Computed values

We ran RPBE on rescaled r²SCAN geometries on the bound N–vacancy pair, with the vacancy on the Ti site, in TiB₂ in #191 (remark: not checked against measurements) and found that its log₁₀(N_vac/N_host) for a trapped N fraction of 0.5 at T = 100 °C is -27.1, its log₁₀(N_vac/N_host) for a trapped N fraction of 0.5 at T = 400 °C is -15.2 and its log₁₀(N_vac/N_host) for a trapped N fraction of 0.5 at T = 800 °C is -9.8.